Computed values

- OH-terminated α-cristobalite SiO2(101), 4.9 single SiOH/nm², reaction O-H* + MgCp2 → O-Mg(C5H5)* + CpH (first ligand exchange), surface cell area 1.63 nm²: RPBE//r2SCAN+rVV10 (remark: r2SCAN+rVV10 missed its lab check on barriers) activation barrier (from the adsorbed state) 0.31 eV, transition-state energy (relative to the separated reactants) 0.57 eV, reverse barrier (from the adsorbed products) 0.64 eV, overall barrier (largest rise from any state to a later one, desorption included) 0.57 eV
- Si(100)-(2×1), with one H on each dimer atom, etch step (*Si)2(*SiH)Si(NH2) + HF(g) → (*Si)2SiF(NH2) + *SiH2 (HF breaking the Si-Si dimer bond), 1.18 nm² cell: HSE06-D3(BJ)//r2SCAN+rVV10 with a ωB97M-V cluster correction (remark: r2SCAN+rVV10 missed its lab check on barriers) activation barrier (from the adsorbed state) 1.77 eV, transition-state energy (relative to the separated reactants) 1.27 eV, reverse barrier 2.88 eV